[mBJ] scandium tantalate [Cmc2_1], +2.4% uniaxial strain along [100]: calculated smallest direct gap = 4.930 eV